Computed values

Task: estimate the DFT (r2SCAN) result for β-N₄Si₃ (starting from the P63 structure) (remark: doubtful: it includes the strain energy of another functional's geometry).
Answer: E − E(P63/m) -0.13 meV/atom